{"compound": "zinc-blende SiGe", "space_group": "F-43m", "system": "Zn on Si's site, an ordered alloy, charge 0, spin 1, about C3v symmetry, nucleus: Zn with 4 Ge at 2.37 to 2.46 Å, part of the defect, 2.46 Å from the atom with the most spin", "method": "r2SCAN on HSE06 geometries", "remark": "probably depends on the cell's size; rough, as it's sensitive to the k-mesh", "⁶⁷Zn quadrupolar coupling constant CQ [MHz]": -17.9}
{"compound": "OH-terminated α-cristobalite SiO2(101) with 4.9 single Si-OH groups per nm²", "system": "loss peak (mostly the O-H stretch of OH bonded to Hf; the lower in wavenumber of 2 such) in the infrared difference spectrum (after less before, reacting groups only, field normal to the surface, 20 cm-1 line width) of the step Hf-O-H* + Zr(NMe2)4 → Hf-O-Zr(NMe2)3* + HNMe2 (earlier: HfCl4 binds at O-H and loses Cl as HCl, then H2O replaces the grafted group's Cl with OH, releasing HCl (three times)), simulation cell of 1.6 nm²", "method": "r2SCAN+rVV10", "remark": "not checked against measurements; the product may have lower forms", "decrease in IR intensity per cell (single-line equivalent, matched by peak height) [km/mol]": 20}
{"compound": "OH/H-terminated AlN(10-10) (one OH on each surface Al, one H on each surface N)", "system": "band of the bend of OH bonded to Al and Hf (the lower in wavenumber of 2 such; one mode per cell) at the reacting site after the step O-H* + HfCl4 → O-HfCl3* + HCl, simulation cell of 0.9 nm²", "method": "HSE06-D3(BJ)", "remark": "not checked against measurements; this method's intensities are noisy here, and weak ones by twofold or more; the product may have lower forms; less sure, as it couples to atoms that were held", "integrated IR absorption intensity per cell, polarised along the surface normal [km/mol]": 0.0}
{"compound": "wurtzite AlN with Zn on 8.33% of the cation sites and Ti on 8.33% of the cation sites", "system": "(0001) film at +3% biaxial strain, one quasi-random Al40Zn4Ti4N48 cell, lowest unconstrained path found for polarization reversal in 48 formula units", "method": "HSE06 on r2SCAN+rVV10 geometries", "calculated bandgap energy (at the transition state) [eV]": 2.87}
{"compound": "Na atom dissolved interstitially in amorphous Ta39Al14N47", "system": "largest interstitial voids as initial sites, relaxed, arithmetic mean over sites", "method": "DFT (r2SCAN)", "remark": "this method missed its lab check; a learned potential made the glass; other atoms move most in some hops; single hops understate the barrier to diffusion", "minimum migration energy for one hop [eV]": 1.82, "saddle-point solution energy of the lowest-barrier hop vs. bulk Na [eV]": 2.75}
{"compound": "H-covered Ge(110) surface, apart from the reacting sites", "system": "reaction CH3* + H* → CH4(g) (recombinative desorption) at two top atoms that face each other across a trough (Ge-CH3 and Ge-H), surface supercell of 1.36 nm²", "method": "RPBE//r2SCAN+rVV10", "remark": "not checked against measurements; a state with two lone dangling bonds may have a lower, spin-polarized form", "reaction energy with products at infinite separation [eV]": 0.64, "ΔEr to the adsorbed product state, prior to desorption [eV]": 0.68, "energy of desorption of the gaseous product [eV]": -0.04}
{"compound": "tetragonal HfSiO4", "space_group": "No. 141", "system": "migration of the Pt interstitial, path: the lowest for long-range travel along one line, charge 0", "method": "DFT (r2SCAN)", "remark": "not checked against measurements", "activation barrier for hopping [eV]": 0.81, "volume of migration, defined as +∂Em/∂p [Å^3]": 2.0, "slope of migration energy vs. tensile biaxial strain in the (001) plane [meV/%]": -71, "min. dE_m/dε over orientations (uniaxial stress ∥ [100], tensile ε > 0) [meV/%]": -35, "maximum strain derivative of the migration barrier over orientations, uniaxial stress along [100] (tensile strain positive) [meV/%]": -32}
{"compound": "CdTe", "system": "Ge_Cd, minimum-energy configuration at every charge state", "method": "hybrid DFT (HSE06)", "remark": "not checked against measurements", "ΔEf (q = +1, EF = E_VBM) at a hydrostatic volume change ΔV/V0 = -1.5% [meV]": 12, "ΔEf (q = +1, EF = E_VBM) at a hydrostatic volume change ΔV/V0 = +1.5% [meV]": -12, "strain-induced shift in formation energy under -2% in-plane biaxial strain on (001), q = +1, EF = E_VBM [meV]": 64, "strain-induced shift in formation energy under +2% in-plane biaxial strain on (001), q = +1, EF = E_VBM [meV]": 76, "formation energy change ΔE_form at the VBM for defect charge +1 (uniaxial stress ∥ [110], -1% strain) [meV]": 42, "formation energy change ΔE_form at the VBM for defect charge +1 (uniaxial stress ∥ [110], +1% strain) [meV]": 19}
{"compound": "bare (111)-oriented Al", "system": "band of the symmetric Al-Mo stretch of Mo bonded to four Al, two Cl and O (mixed with the motion of the slab's own bonds; Mo-Cl stretch of Cl bonded to Mo; one mode per cell) at the reacting site after the step MoO2Cl2 → MoOCl2* + O*, simulation cell of 1.1 nm²", "method": "rev-vdW-DF2", "remark": "not checked against measurements; the product may have lower forms; less sure, as it couples to atoms that were held", "integrated IR absorption intensity per cell, polarised along the surface normal [km/mol]": 0.6}
{"compound": "Ca-doped polar orthorhombic HfO2 (Pca2₁) with Ca on 6.25% of cation sites and charge-compensating vacancies on 3.12% of O sites", "system": "film orientation (111), +2% biaxial strain, single quasi-random Hf30Ca2O62 supercell, lowest unconstrained path located for switching 32 formula units", "method": "HSE06 on r2SCAN+rVV10 geometries", "remark": "not checked against measurements; the path passes a structure below both polar states", "ferroelectric switching barrier [meV per formula unit]": 29.1}
{"compound": "InP", "system": "In_P, charge +3, spin 1/2, about Cs symmetry, nucleus: In with 3 P at 2.49 to 2.56 Å and 1 In at 2.87 Å, 2.87 Å from the atom with the most spin, mean of 2 alike", "method": "PBEsol on HSE06 geometries", "remark": "this charge is never the stable one; the isotropic part lacks core polarization", "¹¹⁵In isotropic hyperfine constant [MHz]": 216, "axial hyperfine parameter b for indium-115 (with A∥ = a + 2b) [MHz]": 59.8}
{"compound": "amorphous In-Ga oxide (In:Ga = 1:2)", "system": "24 In atoms, defect-free, quenched sample 6", "method": "DFT (r2SCAN)", "remark": "not checked against measurements; a learned potential made the glass", "initial-state In 1s core-level shift (CLS) from the mean binding energy of all In sites, averaged over the 9 with 5 O nearest neighbours [eV]": 0.21, "initial-state In 1s core-level shift (CLS) from the mean binding energy of all In sites, averaged over the 14 with 6 O nearest neighbours [eV]": -0.13}
{"compound": "HCOOH* → HCO* + OH* over Ru(0001) precovered with acetylacetonate at 2.5 nm⁻²", "system": "1.59 nm² cell, acac: acetylacetonate", "method": "optB88-vdW//rev-vdW-DF2", "remark": "the same calculation in rev-vdW-DF2 missed its lab check on clean surfaces' barriers; an adsorbed state may be short-lived", "transition-state energy relative to the separately adsorbed products [eV]": 0.95}
{"compound": "zinc blende BN", "system": "H_i-Si_B associate, charge +1, spin 1/2, about C3v symmetry, nucleus: B with 4 N at 1.53 to 1.60 Å and 1 H at 1.60 Å, 1.6 Å from the atom with the most spin, mean of 3 alike", "method": "r2SCAN on HSE06 geometries", "remark": "this charge is never the stable one", "¹¹B nuclear quadrupole coupling eQV_zz/h [MHz]": -0.61, "net unpaired spin inside the atomic Voronoi polyhedron [electrons]": 0.001}
{"compound": "near-interface V_O, amorphous SiO2 on 1L MoS2", "system": "4.5 Å into the amorphous SiO2 from interface 1, total charge 0, reaction: Si-Si + H2O → Si-OH + H-Si", "method": "r2SCAN+rVV10", "remark": "one path at one site in one model; may include a change elsewhere in the stack; the reactants have a lower arrangement; the products have a lower arrangement; only H's modes are counted; not checked against measurements", "zero-point energy correction to the forward activation energy, with hydrogen [eV]": -0.153, "ZPE(TS) − ZPE(initial state), D isotope [eV]": -0.108, "zero-point shift of the backward barrier, protium [eV]": -0.095, "ZPE correction to the reverse activation energy (D) [eV]": -0.067, "ΔZPE of reaction for H [eV]": -0.058, "ΔE_ZPE (reaction, D) [eV]": -0.041}
{"compound": "amorphous phase of In-Ga-Zn-O with 1:4:1 cation stoichiometry", "system": "Ga atom (bonded to 5 O at 1.85 to 2.04 Å), defect-free, melt-quenched sample 5", "method": "LAK on r2SCAN geometries", "remark": "such values missed their lab check; a learned potential made the glass", "⁷¹Ga NMR quadrupolar coupling parameter C_Q [MHz]": -14.7}
{"compound": "cubic Y2O3", "space_group": "Ia-3", "system": "Bi on Y's site, on the Y site with 6 O neighbours at a mean 2.28 Å, net spin 1 μB at charge -1 and 0 μB at charge -2, in a metastable form at charge -1", "method": "HISS", "remark": "one charge is never the lowest (negative U); the host also self-traps holes; such values missed their lab check", "Eem^vert (h⁺ capture, initial q = -2) [eV]": 3.85, "vertical excitation energy from the VBM to the defect level, initial charge state -1 [eV]": 6.29}
{"compound": "[Ta(H3SiO4)2(OH)3(H2O)] = [Ta(H3SiO4)2(OH)4]⁻ + H⁺ in aqueous solution", "system": "ligand, in any protonation state: silicate", "method": "ωB97M-V/SMD//B3LYP-D4 with 12 explicit outer waters", "remark": "this method missed its lab check; the method's mean absolute error on like measurements is 1.6 log units", "acid dissociation exponent at 25 °C": 1.8, "ΔrG° at 25 °C [kJ mol⁻¹]": 10.0}
{"compound": "unfunctionalized RuAl(110)", "system": "ordered monolayer of the thiol C12H10S (R-SH → RS* + ½ H2, R = biphenyl-4-yl), 2-molecule cell, 3.19 molecules/nm²", "method": "BEEF-vdW on rev-vdW-DF2 geometries", "remark": "this kind of calculation missed its lab check; r2SCAN+rVV10's magnetism here may be an artefact; such changes were mostly too negative; a ring has leant over, and binds through its carbons", "work-function modification Δϕ due to the coating [eV]": -1.03}
{"compound": "Ta2AlC", "space_group": "P63/mmc", "system": "Au on Al's site", "method": "DFT (r2SCAN)", "magnetic moment on the Au atom [μ_B]": 0, "relaxation volume [Å^3]": 3.3, "shortest Au-Ta interatomic distance [Å]": 2.88, "shortest Au-Al interatomic distance [Å]": 2.99}
{"compound": "gas-phase protolysis Ru(CH3)Cp(CO)2 + HCl → Ru(CH3)Cl(CO)2 + CpH", "method": "ωB97M-V//ωB97X-D3(BJ)", "remark": "this method missed its lab check on transition metals' reaction enthalpies", "enthalpy of reaction at 298 K [kJ mol⁻¹]": 124.8, "reaction free energy ΔG at 100 °C and 1 bar [kJ mol⁻¹]": 103.6, "reaction free energy ΔG at 200 °C and 1 bar [kJ mol⁻¹]": 98.1, "reaction free energy ΔG at 300 °C and 1 bar [kJ mol⁻¹]": 92.7, "reaction free energy ΔG at 400 °C and 1 bar [kJ mol⁻¹]": 87.5}
{"compound": "SiHCl2 adsorbed on Ni/Si-terminated NiSi(111) precovered with 1.3 iPr-amd per nm²", "system": "1.54 nm² cell, iPr-amd: N,N'-diisopropylacetamidinate", "method": "rev-vdW-DF2", "remark": "this method missed its lab check on clean surfaces", "reaction energy to form it from the gases HCl, SiH4 and H2 [eV]": -2.60}
{"compound": "clean (110)-oriented GaAs surface", "system": "surface As atom (bonded to 2 Ga, and to O of the adsorbate; 0.2 Å above the adsorbate-free surface's top heavy atom) beside intact adsorbed RuO4, areal coverage of 0.74 per square nanometer", "method": "r2SCAN on r2SCAN+rVV10 geometries", "remark": "partly dissociated, with a bond stretched by over 18%; a bond of the surface opens", "As Bader charge (ground state) [e]": 0.13, "Bader charge on As in the core-hole state, including the charge of the hole [e]": 0.06}
{"compound": "Ruddlesden-Popper-type Sr5Ti4O13 in which Sr is partly replaced by La and Na (1 and 1, respectively, per 2 formula units)", "system": "lowest-energy arrangement found, stress-free relaxation, SG P1, a ≤ b per the ideal Ruddlesden-Popper cell, single domain at 0 K with strain fixed", "method": "r2SCAN+rVV10 with PBEsol's Born charges and ε∞", "remark": "this method missed its lab check; functionals disagree on whether it's polar; the cell is polar, so this may be a frozen ferroelectric's response", "a-axis large-signal dielectric constant κ for a ±1 MV/cm field swing": 126, "electric-field-induced polarisation at 1 MV/cm along the stiffer of the ±a directions [μC/cm2]": 11.04, "volumetric energy density on charging to 1 MV cm⁻¹ in the dielectrically stiffer sense along a [J/cm³]": 4.74, "induced polarization P_ind (1 MV/cm, E ∥ a, softer sense) [μC/cm2]": 11.13, "dielectric energy density under 1 MV/cm applied in the more polarizable sense along a [J/cm³]": 4.77}